{"compound": "AsH3/MgO(100), clean surface", "system": "molecular adsorption, coverage 0.71 nm⁻²", "method": "RPBE-D3//r2SCAN+rVV10", "remark": "not checked against measurements", "binding energy to the surface (negative if bound) [eV]": -0.40}
{"compound": "reaction Al(CH3CH(CH2)CH3)3Br* → Al(CH3CH(CH2)CH3)2Br* + CH3CH(CH2)CH3* on Al-terminated γ-TiAl(110)", "method": "harmonic transition-state theory on optB88-vdW//rev-vdW-DF2", "remark": "the same calculation in rev-vdW-DF2 missed its lab check on barriers; no saddle was found on the path", "log10(k_1/s⁻¹), forward step, T = 200 °C": 9.0, "log10(k_1/s⁻¹), forward step, T = 300 °C": 9.9, "log10(k_1/s⁻¹), forward step, T = 400 °C": 10.6, "log10 of the reverse rate constant in s⁻¹ at 300 °C, per site at unit coverages": 8.4}
{"compound": "CCHCHO + O → CCHCO + OH reaction with all species adsorbed on Ru(0001)", "method": "harmonic transition-state theory on rev-vdW-DF2", "remark": "this method missed its lab check on barriers", "log10 of the forward rate constant in site⁻¹ s⁻¹ at 200 °C and unit coverages": -3.1, "log10 of the forward rate constant in site⁻¹ s⁻¹ at 300 °C and unit coverages": -0.3, "log10 of the forward rate constant in site⁻¹ s⁻¹ at 400 °C and unit coverages": 1.6, "log10 of the reverse rate constant in s⁻¹ at 300 °C, per site at unit coverages": 3.8}
{"compound": "InP", "system": "Co incorporated on the In sublattice", "method": "r2SCAN+rVV10", "number of unpaired electrons per defect of charge +2": 0.0, "number of unpaired electrons per defect of charge 0": 2, "number of unpaired electrons per defect of charge -1": 3, "local magnetic moment on the Co atom in charge state 0, within its PAW sphere [Bohr magnetons]": 2.01, "local magnetic moment on the Co atom in charge state -1, within its PAW sphere [Bohr magnetons]": 2.23}
{"compound": "[Cu(C10H12N2O8)(H2O)]³⁻ in aqueous solution", "system": "distorted trigonal bipyramidal, singlet, ligand bound by 2 amine N and 2 carboxyl O; ligand, in any protonation state: ethylenediaminetetraacetate", "method": "B3LYP-D4/C-PCM with no outer waters", "maximum harmonic vibrational wavenumber [cm⁻¹]": 3279}
{"compound": "CH3CH2CH2CH3(a) → CH3CH2CH2CH2(a) + H(a) on the Si-terminated (110) face of Mo3Si", "method": "r2SCAN+rVV10//rev-vdW-DF2", "remark": "the same calculation in rev-vdW-DF2 missed its lab check; the barrier may be too low, as DFT didn't follow the whole path", "reaction barrier measured from the adsorbed reactant [eV]": 1.16, "E_TS − E(gas-phase reactant) [eV]": 0.73}
{"compound": "amorphous InGaZnO4 of low density (5.53 g/cm³)", "system": "In atom (bonded to 6 O at 2.10 to 2.61 Å), defect-free, quenched sample 5", "method": "LAK on r2SCAN geometries", "remark": "such values missed their lab check, which had only other elements; a learned potential made the glass; the sign means little, as η is near 1", "¹¹⁵In quadrupolar coupling constant C_Q [MHz]": -143}
{"compound": "OH-terminated amorphous SiO2 (4.1 OH nm⁻²)", "system": "reaction O-H* + MoO2Cl2 → O-MoO2Cl* + HCl at a full inhibitor layer of butanoic acid (bound by nPrCOOH + OH* → C4H7O2* + H2O; 3.4 per nm²), less one molecule per cell,, 1.45 nm² surface unit cell, gas-phase pressure of 10 Pa", "method": "transition-state theory on optB88-vdW//r2SCAN+rVV10", "remark": "not checked against measurements; one patch of a glass that a learned potential made; the slab has a lower form; with estimated vibrations", "Arrhenius activation energy of the reaction from the adsorbed state at 400 °C [eV]": 0.50, "base-10 logarithm of the unimolecular rate constant from the adsorbed state in s⁻¹ at 400 °C": 9.4, "log10(k_rev/s⁻¹) at 400 °C": 11.5, "log10 of the reaction probability at 400 °C": -2.3}